With transition-state theory on optB88-vdW//r2SCAN+rVV10, we obtain for the reaction [C2H6N]* + Hf(OiPr)4 → OiPr* + [C2H6N]Hf(OiPr)3 (Hf(OiPr)4 = tetraisopropoxohafnium) at a full inhibitor layer of bis(dimethylamino)dimethylsilane (bound by SiMe2(NMe2)2 → SiC4H12N* + C2H6N*; 1.3 per nm²) on clean W(110) (1.48 nm² cell, gas at 10 Pa) (remark: not checked against measurements; from a constrained structure, not a true saddle; with estimated vibrations) a lg(r_net / s⁻¹) per site, competing pathways excluded, T = 150 °C of -17.1, a lg(r_net / s⁻¹) per site, competing pathways excluded, T = 250 °C of -14.9 and a lg(r_net / s⁻¹) per site, competing pathways excluded, T = 350 °C of -13.4.